Computed values

ordered Mg0.5Zn0.5Cl2 in No. 10 (using the MgCdCl4 cell parameters) was studied in LDA, where its calculated lowest direct band-gap energy E_dir equals 3.593 eV.
Within HSE06@PBE, W4Se7Te in P3m1 (-3.6% biaxial strain in the (0001) plane) is found to have a calculated lowest direct band-gap energy E_dir of 1.513 eV.
Within HSE06@PBE, Sn2InAl3O8 in No. 8 is found to have a calculated lowest direct band-gap energy E_dir of 2.697 eV.
Ga4AlBP6 in No. 8 was studied in LDA, where its calculated lowest direct band-gap energy E_dir equals 0.603 eV.